formula, space group, case, theory, result
CoCdO3, R-3, -, PBE, density of states within about 0.2 eV of the Fermi level 0.473 states/eV per atom; largest spin moment on one atom 0.701 μB; energy relative to the C2/c structure -30.96 meV/atom
Ba₂TiNbO₆, Fm3̄m, -, LDA, density of states within about 0.2 eV of the Fermi level 0.215 states/eV per atom
nickel disilicide, Fm3̄m, uniaxially strained by -2.25% along [110], PBEsol, "density of states within about 0.2 eV of the Fermi level 0.298 states/eV per atom; mean Fermi velocity 6.386 10⁵ m/s; energy relative to the unstrained cell 3.263 meV/atom; uniaxial stress, positive in tension -3.614 GPa"
LaHg2, P6/mmm, "-3% biaxial strain in the (0001) plane, other dimensions held", r²SCAN, "density of states within about 0.2 eV of the Fermi level 0.737 states/eV per atom; mean Fermi velocity 4.728 10⁵ m/s; energy relative to the unstrained cell 29.33 meV/atom; mean in-plane stress, positive in tension -6.511 GPa"
rutile niobium dioxide, -, under 2 GPa pressure, PBE, density of states within about 0.2 eV of the Fermi level 0.531 states/eV per atom
BiTaP₂Cl₂, P6̄m2, -, LDA (VWN), density of states within about 0.2 eV of the Fermi level 0.555 states/eV per atom
HfVSe₄, -, 2D sheet, PBEsol, density of states within about 0.2 eV of the Fermi level 0.456 states/eV per atom; spin polarisation near the Fermi level 72.95 %; largest spin moment on one atom 1.134 μB
PtCuOSe, R3m, -, PBEsol, density of states within about 0.2 eV of the Fermi level 0.640 states/eV per atom; mean Fermi velocity 3.797 10⁵ m/s
GeZrCSn, P3m1, -, rev-vdW-DF2, density of states within about 0.2 eV of the Fermi level 0.625 states/eV per atom
NbTa₃, P2/m, lattice fixed to that of NbMo₃, PBEsol, "density of states within about 0.2 eV of the Fermi level 1.196 states/eV per atom; mean Fermi velocity 4.947 10⁵ m/s; Drude plasma energy (mean over directions) 9.013 eV; resistivity times mean free path, ρλ (mean over directions) 4.207 10⁻¹⁶ Ω m²"
Zr₆Au₂Cu, C2/m, +1.2% [010]/[100] shear strain, PBE, density of states within about 0.2 eV of the Fermi level 0.589 states/eV per atom; energy relative to the unstrained cell 0.496 meV/atom; shear stress 0.624 GPa
Ta3Mn3Sb2, Pmm2, -, PBE, density of states within about 0.2 eV of the Fermi level 0.637 states/eV per atom; spin polarisation near the Fermi level 30.39 %; largest spin moment on one atom 2.375 μB
ScAg₂, I4/mmm, -, r²SCAN, density of states within about 0.2 eV of the Fermi level 0.357 states/eV per atom; mean Fermi velocity 5.625 10⁵ m/s
Pb₃Si₅, Pmm2, lattice fixed to that of Sn₃Si₅, RPBE, density of states within about 0.2 eV of the Fermi level 0.199 states/eV per atom
copper indium oxide, P4mm, -, LDA, density of states within about 0.2 eV of the Fermi level 0.380 states/eV per atom
TaRhCu₂, P4/mmm, -, BLYP, density of states within about 0.2 eV of the Fermi level 1.057 states/eV per atom; mean Fermi velocity 2.891 10⁵ m/s